compound & symmetry & case & functional & remark & highest spin magnetic moment among all atomic sites [μ_B] \\
\hline
CaIrO$_3$ (110) surface & Cmcm & 6.0-Å-thick slab & GAM & doubtful & 0.203 \\
Ba$_2$VO$_4$ & Fmmm & - & vdW-DF & doubtful: the result may owe much to the strain of another method's geometry & 0.889 \\
TiNb$_3$S$_6$ & P6$_3$22 & - & HSE & - & 0.850 \\
cubic CsMnCl$_3$ & - & - & BEEF-vdW & - & 4.420 \\
BaSi$_2$TeO$_8$ & C2/m & substitutional Al impurity at the Si site (AlSi), site fraction 1/6 & PBEsol+D3(BJ) & doubtful: differences from other cells or methods may come from unequal k-meshes, smearings or other settings & 0.438 \\
HgMnF$_6$ & C2/m & - & HSE06+D3(BJ) & - & 2.897 \\
Sr3Gd4O9 & R3 & - & r²SCAN & - & 6.763 \\
Ba3MnSb2O9 & P-3m1 & Mo substituting for Sb, 1 in 4 & HSE & doubtful & 4.538 \\
GdNbO$_4$ (010) surface & P2/c & 10.9-Å-thick slab & mTASK & - & 6.777 \\
La$_2$NiTiO$_6$ (11$\bar{2}$0) surface & R$\bar{3}$ & 5.6-Å-thick slab & r²SCAN & not the ground state & 1.610 \\
TaVPt$_6$ & P4/mmm & neutral Ta-on-Pt antisite defect (Ta$_{Pt}$) (next to 8 Pt and 4 V), calculated in a cell of 32 atoms & r²SCAN & - & 2.158 \\
LaCrP$_2$O$_8$ & P$\bar{3}$ & - & mTASK & - & 3.073 \\
Rb2CrCl4 & I4/mmm & (001) surface, 7.9 Å film & HSE & - & 3.635 \\
Ba$_2$V$_3$O$_9$ & P2$_1$ & substitutional P impurity at the vanadium site (P$_{V}$) (site 1 of 3), site fraction 1/6 & r²SCAN & doubtful: differences from other cells or methods may come from unequal k-meshes, smearings or other settings & 0.778 \\
NdBiSbO$_4$I & I4/mmm & - & r²SCAN & - & 2.676 \\
Ca$_6$RuO$_8$ & I4/mmm & - & GGA-PBEsol & - & 1.235 \\